1. V_O defect in the interface region of a-La2O3 on a-SiO2, 3.1 Å from interface 1 on the amorphous La2O3 side: r²SCAN (remark: one site in one model; the glass itself may hold the carrier; a lower structure may be missing; the same calculation in HSE06 missed its lab check) E(+2/+1) − EV, with EV of amorphous La2O3 3.06 eV
2. V_O defect in the interface region of a-La2O3 on a-HfO2, at a depth of 4.9 Å in amorphous La2O3 from interface 1, 4-fold coordinated by La: HISS (remark: one site in one model; not converged with the cell's size; the same calculation in HSE06 missed its lab check) E(+1/0) − EV, with EV of amorphous La2O3 4.28 eV